First-principles data

| Crystal | Symmetry | System | Functional | Remark | Highest-frequency Γ mode without LO–TO splitting [cm^-1] |
|---|---|---|---|---|---|
| MgSnZn2Te4 | I-4 | - | r²SCAN | without LO-TO splitting | 230 |
| Pb3ZrSr4O12 | P-1 | (010) biaxial strain, ε = -1.6% | PBEsol | without LO-TO splitting | 686 |
| Al5Ag3 | Pmm2 | - | PBEsol | without LO-TO splitting | 325 |
| CdCa2O3 | P-3m1 | - | r2SCAN+D4 | without LO-TO splitting | 510 |
| Cu7Si | Fm-3m | - | GFN1-xTB (tight binding) | without LO-TO splitting | 165 |
| ordered AlP0.25As0.5Sb0.25 | I-4 | - | PET-OMAD-S (machine-learned potential) | without LO-TO splitting | 387 |
| Y3MgN | Pm-3m | - | PET-MAD-S 1.6 (machine-learned potential) | without LO-TO splitting | 337 |
| MnCoCaGe2 | I-4m2 | +1.5% equibiaxial strain in (001), other strain components zero | PET-OMat-S (machine-learned potential) | without LO-TO splitting | 270 |